hexagonal AgCo₇ [P-6m2, No. 187] was studied in r²SCAN, where its formation energy equals 0.19 eV per atom.
hexagonal Hf₂N₂Se [P6₃/mmc, No. 194] was studied in AM05 (remark: doubtful: it includes the strain energy of another functional's geometry), where its formation energy equals -1.69 eV per atom.